Simulation summary

We ran HSE06-D3(BJ)//r2SCAN+rVV10 with a ωB97M-V cluster correction on the reaction AlMe3 → AlMe2* + Me* (dissociative adsorption) on bare siloxane-terminated α-quartz SiO2(0001) (1.44 nm² supercell) (remark: not checked against measurements; another bond may react more easily; may be largely strain) and found that its reaction energy (from the separated reactants to the product) is 1.46 eV.
We ran rev-vdW-DF2 on the reaction Al(CH3)* → Al* + CH3* on Al-terminated Ni2Al3(10-11) (remark: this method puts whole depositions too far uphill) and found that its reaction energy (each species adsorbed separately) is -0.22 eV.
We ran optB88-vdW//rev-vdW-DF2 on cyclo[CH2CH2CH2CH2CH2CH2CH2CH]* + * → cyclo[CH2CH2CH2CH2CH2CH2CHCH]* + H* on Al/Cu-terminated CuAl(001) of the η2 phase, Miller indices referred to axes with b < c < a (remark: not checked against measurements) and found that its reaction energy (each species adsorbed separately) is 0.08 eV.
When the reaction N-InMe2* + N2H4 → N-InMe(NHNH2)* + CH4 (co-reactant's ligand exchange; following N-H* + InMe3 → N-InMe2* + CH4; the grafted In is bonded to one N and two NH2 of the surface) on β-Si3N4(0001) functionalized with 6.0 NH2 and 6.0 NH per square nanometer (1.50 nm² supercell) is calculated with HSE06-D3(BJ)//r2SCAN+rVV10 with a ωB97M-V cluster correction (remark: not checked against measurements), the reaction energy (from the separated reactants to the separated products) is -0.45 eV, the reaction energy (from the separated reactants to the adsorbed products, before desorption) is -0.65 eV and the desorption energy of the gaseous product is 0.20 eV.
When SiH3N(C(CH3)(NCH3))(CH3)* → Me-amd* + SiH3* on the Co/Si-terminated CoSi2(110) surface (Me-amd: N,N'-dimethylacetamidinate) is calculated with r2SCAN+rVV10//rev-vdW-DF2 (remark: not checked against measurements), the reaction energy (each species adsorbed separately) is -1.79 eV.
We ran RPBE//rev-vdW-DF2 on the cleavage of CH3CH2I* into CH3CHI* and H* on the (0001) face of ruthenium predosed with 3.1 Me-amd per square nanometre (1.59 nm² cell, Me-amd: N,N'-dimethylacetamidinate) (remark: not checked against measurements) and found that its reaction energy (each species adsorbed separately) is 1.77 eV.
We ran HSE06-D3(BJ)//r2SCAN+rVV10 with a ωB97M-V cluster correction on the etch step F2(g) → F (on the site's neighbour Si) + F (on the site's own Si), with the surface's Si-Si parted (the first reaction of F2 near the Si-Si back bond of (*Si)(*SiH)SiF2; once the site has reacted with 1 HF) on Si(110):H (1 H per top Si) (1.25 nm² surface cell) (remark: not checked against measurements) and found that its reaction energy (from the separated reactants to the product) is -7.67 eV.
We ran rev-vdW-DF2 on the reaction CCHCHCHC* → CHCHCHC* + C* on Ru/Si-terminated CsCl-type RuSi(110) precovered with 14.4 Si per nm² (surface cell area 0.97 nm²) (remark: not checked against measurements; the surface itself rearranges) and found that its reaction energy (each species adsorbed separately) is 0.77 eV.
We ran rev-vdW-DF2 on dissociation of adsorbed SiF2I into SiFI* and F* on Si-terminated Mo5Si3(110) (remark: not checked against measurements) and found that its reaction energy (each species adsorbed separately) is 0.06 eV.
When *CH2CHO → *CH2CO + *H over Pt(111) is calculated with rev-vdW-DF2 (remark: not checked against measurements), the reaction energy (each species adsorbed separately) is -0.66 eV.
When the reaction Si-O + CH3OH → Si-OCH3 + H-O of one molecule with one Si-O bond in organosilicate glass (SiCOH) with CH2 as a quarter of its bridges (modelled as Si32C16O48H32) (at one 1.63 Å bond picked for a low transition state, with the attacked Si bonded to 4 O, and the leaving O to 2 Si at an angle of 134° to the bond) is calculated with r2SCAN+rVV10 (remark: this method missed its lab check on reaction energies; the glass is a bond-switching model), the reaction energy (from the free gas and the empty glass, negative if favourable) is -0.12 eV.
When Al(iPr-amd)Cl2(ads) → AlCl2(ads) + iPr-amd(ads) on NiAl(100) with Al termination (iPr-amd: N,N'-diisopropylacetamidinate) is calculated with rev-vdW-DF2 (remark: this method puts whole depositions too far uphill), the reaction energy (each species adsorbed separately) is -0.14 eV.